FeP$_2$O$_6$ (C2/c) by r2SCAN+U -> formation enthalpy -2.29 eV/atom
Ba$_2$HfWO$_6$ (Fm-3m) by DFT-r2SCAN -> formation enthalpy -3.11 eV/atom